Computed values

PBE run on intermetallic LuScIr₂ (Fm3̄m, #225) finished: calculated band gap = 0.00 eV
r2SCAN+rVV10 run on RbClF₂ (P4/mmm, #123) finished: theoretical density = 3.10 g/cm³, ΔE vs. competing phases = 10 meV/atom, cohesive energy E_c = 2.82 eV atom⁻¹
r²SCAN run on Be₄OI₆ (R3, #146) finished: electronic contribution to the dielectric constant from r2SCAN = 3.57
r²SCAN run on FeAlO(PO₄) (C2/m, #12) finished: largest local moment = 3.29 μB, J_s = 0.00 T, energy of the lowest non-ferromagnetic order relative to the ferromagnetic state = -24 meV per magnetic atom